Calculated properties

[DFT (r2SCAN)] Rh₄NiSi₂ [R3̄m], neutral Si on the Ni site (SiNi), 28-atom cell: mean outward relaxation of the nearest neighbours around the defect = -0.053 Å, maximum change in position of a host atom = 0.060 Å